Calculated properties

1. Lu2WO6 (P212121): HSE06 hybrid DFT net magnetic moment μ 0.0 μB/atom
2. CsMgAlCl6 (F-43m): r²SCAN+rVV10 formation enthalpy -2.0 eV/atom
3. chalcopyrite MnSiP2: DFT (PBE) calculated density 3.13 g cm⁻³, energy above the lowest-energy combination of other phases 202 meV per atom, cohesive energy per atom 4.05 eV/atom
4. RbPaS3 (Pm-3m), element: Rb: r²SCAN+rVV10, harmonic lowest Γ-point optical phonon frequency (r2SCAN, negative if imaginary) 62 cm-1, largest vibrational wavenumber at the Brillouin-zone centre (r2SCAN, LO shift omitted) 291 cm-1, r2SCAN minimum phonon frequency ω_min over cell-doubling modes (< 0 if imaginary) -30 cm-1, most negative vibrational frequency with the r2SCAN meta-GGA (0 if all frequencies are real) -30 cm-1, ω_max (r2SCAN) 443 cm-1, r2SCAN octahedral tilt mode frequency (negative if imaginary) -30 cm-1
5. RbPbBr3 (Pnma): a fit to the RPA's screening (on r²SCAN's bands) screening wavenumber 1.15 Å⁻¹
6. NaMn2InS4 (P-3m1), element: Mn: r²SCAN+U+V average Hubbard interaction ⟨U⟩ by the linear-response (LR) method at the r2SCAN level 5.52 eV, average metal–ligand intersite Hubbard V from linear response (r2SCAN) 0.41 eV
7. CoFe3O6 (Cm): r2SCAN meta-GGA net magnetic moment μ 0.1 μB/atom
8. Gd3IrAuIn (P3m1): r2SCAN meta-GGA formation enthalpy -0.7 eV/atom